Calculated properties

compound & space group & system & theory & remark & result \\
\hline
2×1-reconstructed (100) face of silicon with each row consisting of identically oriented NH$_2$–Si–Si–H dimers & - & band of the antisymmetric N-H stretch of NH2 bonded to Si (4 modes per cell) at the reacting site before the step N-H* + HfCl4 → N-HfCl3* + HCl, computational cell 1.2 nm² in area & r2SCAN+rVV10 & - & intensity-weighted ⟨ν̃_harm⟩ 3568 cm^-1; anharmonic frequency (Morse estimate) 3409 cm^-1; harmonic wavenumber ν̃ of the deuterated analogue (D instead of H) 2629 cm^-1 \\
OH-terminated amorphous SiO$_2$ (4.1 OH nm⁻²) & - & reaction O-H* + HfCl4 → O-HfCl3* + HCl at a full inhibitor layer of trimethoxy(propyl)silane (bound by Si(nPr)(OMe)3 + H* → SiC5H13O2* + CH4O; 2.8 per nm²), less one molecule per cell,, 1.45 nm² of surface per supercell & r2SCAN+rVV10 & an unconfirmed saddle; one patch of a glass that a learned potential made; the slab has a lower form & Bader charge on the reacting O atom in the transition state -1.48 e; Bader charge on the reacting H atom in the transition state 0.50 e; Bader charge on the reacting Hf atom in the transition state 2.55 e; Bader charge on the reacting Cl atom in the transition state -0.54 e \\
one K atom on suspended single-layer 1H-TaS$_2$ containing one Ta vacancy & - & - & r2SCAN+rVV10 on rev-vdW-DF2 geometries & this method missed its lab check; noisy, as this method makes the sheet falsely magnetic & maximum binding energy over all sites, relative to the free atom (positive = bound) 3.77 eV; energy at the top of the pass-through barrier, relative to the atom far from the sheet -1.40 eV; energy at the global minimum site vs. adatom on the pristine sheet -0.26 eV; energy difference between the penetration transition state and an adatom on the pristine sheet, positive if the transition state is higher 2.11 eV \\
one F atom replacing one O atom in amorphous In-Ga-Zn oxide (In:Ga:Zn atomic ratio 1:4:1) & - & for E$_F$ at the conduction band minimum and ½F$_2$ and ½O$_2$ reservoirs, at the oxygen site formerly bound to gallium at 1.80, 1.81 and 2.03 Å & r2SCAN & a learned potential made the glass; not checked against measurements; one site in one model; the ion has left its site, so it's more like an interstitial near a neutral vacancy & defect formation energy, q = -1 0.46 eV \\
Hf(OEt)4 adsorbed on Ru(0001), with a full layer of H in fcc hollows & - & coverage 0.63 per nm², reacted: HfC8H21O4 (with H from the surface, on Ru) & r2SCAN+rVV10 & not checked against measurements; counts from the monomer, though the vapour can be largely dimers; other products may be lower & reactive adsorption energy relative to the gas-phase molecule (negative = exothermic) -1.17 eV \\
HfZrO4 & Pc & vacancy of O, polar orthorhombic phase, Hf and Zr in alternate (001) planes, charge +1, spin 1/2, on the O site with 1 Hf and 2 Zr at a mean 2.11 Å, about C1 symmetry, nucleus: O with 2 Zr at 2.14 to 2.15 Å and 2 Hf at 2.14 to 2.29 Å, 2.15 Å from the atom with the most spin & HSE06 & - & ¹⁷O hyperfine coupling (A$_{xx}$ + A$_{yy}$ + A$_{zz}$)/3 -13.3 MHz; ¹⁷O dipolar hyperfine coupling T (A∥ = a$_{iso}$ + 2T) -2.04 MHz; e²qQ/h for ¹⁷O -1.18 MHz; asymmetry parameter of the electric-field-gradient (EFG) tensor 0.83; spin density integrated over the atom's Voronoi cell 0.013 electrons; PAW-sphere s spin population of the atom 0.001 electrons \\
3C-SiC (space group F-43m) doped with 3.0×10²¹ cm⁻³ Sb occupying 6.25% of the Si sites & - & periodic charge-neutral doping, pristine r2SCAN lattice constants, SOC not included & HSE06 on r2SCAN geometries & not checked against measurements & mean energy of the Sb s level in the conduction band (above the valence band edge) 5.59 eV; bottom of the Sb s level in the conduction band (above the valence band edge) 5.46 eV; top of the Sb s level in the conduction band (above the valence band edge) 5.63 eV; filling of the Sb s level in the conduction band 0.0 %; share on Sb of the Sb s level in the conduction band 32 % \\
OH-terminated amorphous Al$_2$O$_3$ (7.2 OH nm⁻²) & - & reaction C3H7Cl2OSi* + H* → C3H8Cl2OSi at a full inhibitor layer of trichloro(propyl)silane (bound by Si(nPr)Cl3 + H* → SiC3H7Cl2* + HCl; 2.7 per nm²), 1.11 nm² of surface per supercell & transition-state theory on ωB97M-V//r2SCAN+rVV10 & r2SCAN+rVV10 missed its lab check on layers' densities and losses; one patch of a glass that a learned potential made; the slab has a lower form & Arrhenius activation energy in the forward direction at 250 °C 0.71 eV; log10 k$_{fwd}$ (k$_{fwd}$ in s⁻¹) at 250 °C 5.6; decadic logarithm of the reverse reaction rate constant, k in s⁻¹, at 250 °C 12.4; Arrhenius activation energy of the gaseous product's desorption step, 250 °C 1.04 eV; common logarithm of k$_{des}$ in s⁻¹ for the volatile product at 250 °C 8.4 \\
the gas-phase ligand exchange CrO2Cl2 + Si2H6 → CrH(O)2Cl + SiH3SiH2Cl & - & - & ωB97X-D3(BJ) & - & Δ‡S at 298 K and 1 bar (singlet PES, referenced to separated reactants) -151.9 J/(mol K); ZPE contribution to ΔH‡ relative to the separated reactants on the singlet surface 3.4 kJ mol⁻¹ \\
substitutional nitrogen impurity (N_O) in low-density (5.24 g cm⁻³) amorphous InGaZnO$_4$ & - & O site, d(Ga–O) = 1.80, 1.87 Å and d(Zn–O) = 1.95 Å in the defect-free cell & HSE06 (relaxed in HSE06) & a learned potential made the glass; not checked against measurements, and a related check on crystals missed; one site in one model & energy of reaction of ½N$_2$ with the oxygen vacancy of charge 0 to give a filled site of charge -1 (Fermi level at the bottom of the conduction band, negative if energetically favourable) 0.56 eV; energy of reaction of ½N$_2$ with the oxygen vacancy of charge +2 to give a filled site of charge -1 (Fermi level at the bottom of the conduction band, negative if energetically favourable) 0.61 eV \\
a-In$_2$O$_3$:H_i & - & in charge state -1, with hydrogen bound to three indium atoms (2.11, 2.20, 2.40 Å) and 2.44 Å from the nearest oxygen & r2SCAN & a learned potential made the glass; this method's wavenumbers just missed their lab check & maximum harmonic vibrational wavenumber of H 923 cm^-1; Bader charge on H -0.51 e \\
ferroelectric LiNbO$_3$ & R3c & substitutional Ga on the Li site (Ga$_\text{Li}$) & HSE06 & a further charge may be stable & highest stable charge state 2 e; lower end of the stable charge-state range 0.00 e \\
bare Cu(111) surface & - & trichloro(cyclopentadienyl)hafnium adsorbed on a full inhibitor layer of acetylacetone (enol) (bound by Hacac → C5H7O2* + ½ H2; 2.7 per nm²), less one molecule per cell,, 1.48 nm² of surface per supercell & rev-vdW-DF2//r2SCAN+rVV10 & not checked against measurements; the inhibitors move aside, over an unknown barrier & adsorption energy for molecular (undissociated) adsorption, negative if favourable -0.67 eV \\
monoclinic CoGe & C2/m & r²SCAN geometry, b < c < a setting & r2SCAN + spin-orbit coupling + Boltzmann transport with a constant mean free path & the same calculation in r2SCAN missed its lab check; so anisotropic that a polycrystal's value can lie far from the mean & orientationally averaged weak-field ordinary Hall coefficient at 295 K 0.529 ×10⁻¹⁰ m³/C \\
the reaction TiH(N(CH3)2)2Cl* → Ti(N(CH3)2)2Cl* + H* on Al-terminated γ-TiAl(110) & - & - & RPBE//rev-vdW-DF2 & this method puts whole depositions too far uphill & Δ$_r$E for separately adsorbed species -0.14 eV \\
SrOs2P2 & I4/mmm & r2SCAN structure & HSE06 & - & ballistic conductance per unit area across the (001) plane 0.285 ×10¹⁵ S/m²; ballistic conductance per unit area across the (100) plane 0.339 ×10¹⁵ S/m²; ballistic conductance per unit area across the (110) plane 0.327 ×10¹⁵ S/m²; ballistic conductance per unit area across the (101) plane 0.345 ×10¹⁵ S/m²; ballistic conductance per unit area across the (111) plane 0.329 ×10¹⁵ S/m² \\
Mg-Si co-doped wurtzite AlN with 8.33% Mg and 8.33% Si on the cation sites & - & (0001) thin film under -3% biaxial strain, one quasirandom Al$_{40}$Mg$_4$Si$_4$N$_{48}$ supercell, monodomain state & r2SCAN & not checked against measurements & C11 449 GPa; C12 180 GPa; C13 109 GPa; C33 446 GPa; C44 105 GPa \\
amorphous HfO2 with 6.7 OH per nm² & - & reaction O-H* + Hf(OtBu)4 → O-Hf(OtBu)3* + tBuOH (Hf(OtBu)4 = tetrakis(tert-butoxo)hafnium) at a full inhibitor layer of butylphosphonic acid (bound by BuPO3H2 + OH* → PC4H10O3* + H2O; 3.3 per nm²), less one molecule per cell,, 1.19 nm² cell, gas at 10 Pa & transition-state theory on rev-vdW-DF2//r2SCAN+rVV10 & not checked against measurements; a surface atom is drawn up, over an unknown barrier; an unconfirmed saddle; crowded by its periodic images; one patch of a glass that a learned potential made; with estimated vibrations & Arrhenius activation energy for reaction from the adsorbed state (250 °C) 0.85 eV; log10 k$_{fwd}$ (k$_{fwd}$ in s⁻¹, adsorbed reactant) at 250 °C 4.1 \\
one Ru atom on free-standing monolayer 1H-MoS2 with one S vacancy in the upper face & - & where it lands from above & r2SCAN+rVV10 & this method missed its lab check & atom height above the monolayer mid-plane 1.92 Å \\
the reaction CH3C(O)NCH* + O* → CH3C(O)NC* + OH* on Co(0001) & - & - & rev-vdW-DF2 & this method missed its lab check; a lower path, on which other bonds change too, may exist & reaction barrier referenced to the separately adsorbed reactants 1.43 eV \\
monoclinic rhodium telluride (Rh$_3$Te$_4$) & C2/m & r²SCAN geometry, b < c < a setting & PBEsol & - & product of bulk resistivity and electron mean free path ρ$_{0λ}$ (constant λ, conductivity averaged over directions) 20.7 ×10⁻¹⁶ Ω m² \\
self-standing TiO$_2$(001) film of 6 cationic layers derived from the bulk brookite structure & - & top and bottom surfaces each with 2 NH$_3$ added per 50 Å², Miller indices of the 9.2 × 5.4 × 5.1 Å cell & r2SCAN on r2SCAN+rVV10 geometries & not checked against measurements & surface energy per unit area (mean of both faces, relative to the crystal and free NH3 at 0 K) 0.49 J/m2; adsorption energy per NH$_3$ relative to the bare film (negative if favorable) -1.027 eV \\
AlCl3 adsorbate on a clean ZrN(100) substrate & - & molecular adsorption, coverage 0.73 nm⁻² & r2SCAN+rVV10 & - & adsorbate charge state from Bader charge analysis (net charge, electron gain negative) -0.08 e; change in work function on adsorption (ΔΦ) 0.62 eV \\
amorphous Ga2O3 & - & Ga atom (with a share of the trapped electrons; neighbours O at 1.86, 1.93 and 2.11 Å; H at 2.04 Å; nearest metal Ga at 2.44 Å; 1.5 Å from the defect) at an O vacancy holding one H (charge -1; as H on metal; the missing O was bonded to 3 Ga; nearest metals Ga at 1.5 Å, Ga at 1.7 Å, Ga at 2.2 Å, Ga at 2.9 Å and Ga at 3.4 Å) & LAK on r2SCAN geometries & such values missed their lab check; a learned potential made the glass; metals trap two of the electrons, and in HSE06 such forms are almost never as stable as charge +1; includes a lasting rearrangement of the glass & ⁷¹Ga quadrupole coupling constant (C_Q) -40.5 MHz; EFG tensor asymmetry 0.56 \\